DFT results

transition-state theory on optB88-vdW//r2SCAN+rVV10 gives the reaction Si(OH)(OtBu)3 → Si(OH)(OtBu)2* + OtBu* (Si(OH)(OtBu)3 = tris(tert-butoxy)(hydroxy)silane) at a full inhibitor layer of (dimethylamino)trimethylsilane (bound by SiMe3(NMe2) → SiC5H14N* + ½ H2; 2.0 per nm²) on bare W(110) (1.48 nm² cell, gas at 10 Pa) (remark: not checked against measurements; from a constrained structure, not a true saddle; the final products' energy is unknown; the inhibitors move aside, over an unknown barrier; with estimated vibrations) a log10 of the net rate per site in s⁻¹ at 150 °C, ignoring competing reactions of -75.4, a log10 of the net rate per site in s⁻¹ at 250 °C, ignoring competing reactions of -61.9 and a log10 of the net rate per site in s⁻¹ at 350 °C, ignoring competing reactions of -52.6.

transition-state theory on optB88-vdW//r2SCAN+rVV10 predicts that the reaction O-[C3H9Si]* + Ru(EtCp)2 → O-Ru(EtCp)* + [C3H9Si]EtCp (Ru(EtCp)2 = bis(ethylcyclopentadienyl)ruthenium) at a full inhibitor layer of (dimethylamino)trimethylsilane (bound by SiMe3(NMe2) + H* → SiC3H9* + C2H7N; 3.1 per nm²) on hydroxylated monoclinic HfO$_2$($\bar{1}$11) surface with 2.3 terminal and 2.3 bridging OH groups per nm² (1.31 nm² cell, gas at 10 Pa) (remark: not checked against measurements; crowded by its periodic images; from a constrained structure, not a true saddle; the final products' energy is unknown; with estimated vibrations) has a log10 of the net rate per site in s⁻¹ at 150 °C, ignoring competing reactions of -62.4, a log10 of the net rate per site in s⁻¹ at 250 °C, ignoring competing reactions of -50.7 and a log10 of the net rate per site in s⁻¹ at 350 °C, ignoring competing reactions of -42.8.

transition-state theory on optB88-vdW//r2SCAN+rVV10 predicts that pentakis(dimethylamido)tantalum adsorbed on a full inhibitor layer of aniline (bound by aniline → C6H6N* + ½ H2; 5.4 per nm²) on bare copper(111) (1.48 nm² cell) (remark: not checked against measurements; with estimated vibrations) has a log10 k$_{des}$ (k$_{des}$ in s⁻¹) for desorption of the intact molecule at 150 °C of 10.7 and a log10 k$_{des}$ (k$_{des}$ in s⁻¹) for desorption of the intact molecule at 250 °C of 12.4.

r2SCAN+rVV10 gives tricarbonyl(trimethylenemethane)ruthenium adsorbed on a full inhibitor layer of 3-hexyne (bound by hexyne + H* → C6H11*; 3.1 per nm²) on TiN(111), with a full layer of O in the places of the next N, and H on one O in three (1.62 nm² cell) a shortest O–H distance between the molecule and an inhibitor (O in the molecule, H in the inhibitor) of 2.62 angstrom, an elevation of the precursor's Ru above the highest non-hydrogen atom of the undisturbed layer of 2.6 angstrom and a Bader charge of the adsorbate of -0.02 e.